Computed values

formula; symmetry; method; width of hyperbolic range [eV]; mean interband ε2 from 800 to 2500 nm
CaPdZn2; Pnma; r2SCAN; 0.00; 39
GeIr2SiSr; P4/nmm; r2SCAN; 0.00; 37
CoRh3; Imm2; r2SCAN; 0.00; 75
PdSn4; Ccce; r2SCAN; 0.00; 70
Pt5Si; C2/m; r2SCAN; 0.00; 58
TaVPt2; P4/mmm; r2SCAN; 0.00; 40
Cu8MgZn2; Immm; r2SCAN; 0.00; 40
CoGa2Ni9; P4/mmm; r2SCAN; 0.00; 65